Computed values

RbKCdSn in Amm2
functional: DFT-PBEsol
bulk modulus: 14 GPa

fcc Au
functional: MACE-MPA-0 (machine-learned potential)
bulk modulus: 135 GPa
experiment: bulk modulus = 166 GPa (fcc)

Ta3W3Mo2 in Immm
functional: EAM (force field)
bulk modulus: 251 GPa

PtGeTe in Pca21
functional: DFT-PBEsol
bulk modulus: 125 GPa

HfU$_3$N$_4$ in Pm$\bar{3}$m
functional: DFT-r2SCAN
remark: doubtful
bulk modulus: 220 GPa

Ag$_4$Au$_4$Sn in Imm2
functional: SevenNet-l3i5 (machine-learned potential)
bulk modulus: 99 GPa

SnSi3 in Cm
functional: DFT-PBEsol
bulk modulus: 64 GPa

Sc4Ni4Ga3Si in P2/m
functional: PET-OMat-S (machine-learned potential)
bulk modulus: 112 GPa

Sc$_4$FeZn$_3$ in P4/mmm
functional: DFT-PBEsol
bulk modulus: 92 GPa

Co$_8$In in I4/mmm
functional: DFT-PBEsol
bulk modulus: 202 GPa

Zr$_2$Sn$_2$S$_7$Se in Pm
functional: PET-MAD-S 1.6+D3(BJ) (machine-learned potential)
bulk modulus: 34 GPa

KMg$_3$ZnBi$_3$ in R3m
functional: PET-OMat-S (machine-learned potential)
bulk modulus: 23 GPa

SrZnO2 in R-3m
functional: MACE-MPA-0+D3(BJ) (machine-learned potential)
bulk modulus: 63 GPa

TiTa$_2$Si$_6$ in C222
functional: PET-MAD-S 1.6 (machine-learned potential)
bulk modulus: 155 GPa

ScPdAuZn in F$\bar{4}$3m
functional: PET-OMAD-S (machine-learned potential)
bulk modulus: 126 GPa

Gd$_3$ScCu$_{16}$Ga$_4$ in P$\bar{4}$3m
functional: PET-OMat-S (machine-learned potential)
bulk modulus: 103 GPa

Zr$_8$Pt$_2$In$_3$Ga$_3$ in I4/mmm
functional: DFT-PBEsol
bulk modulus: 118 GPa

Ta$_3$WMo$_4$Ru$_4$Pt$_4$ in Immm
functional: SevenNet-0 (machine-learned potential)
bulk modulus: 259 GPa

Li$_2$BaCaP$_2$ in P$\bar{3}$m1
functional: PET-MAD-S 1.6+D3(BJ) (machine-learned potential)
bulk modulus: 48 GPa

RuNi$_4$ in I4/m
functional: DFT-PBEsol
bulk modulus: 258 GPa

Ru$_4$NiAl$_2$Ge$_3$ in Cm
functional: PET-OMat-S (machine-learned potential)
bulk modulus: 193 GPa

Fe$_2$Co$_5$Si in Pbam
functional: DFT-PBEsol
bulk modulus: 225 GPa

Pb4SeTeS2 in Cmmm
functional: DFT-PBEsol
bulk modulus: 54 GPa

RhCoZnSn in F$\bar{4}$3m
functional: MACE-MPA-0 (machine-learned potential)
bulk modulus: 159 GPa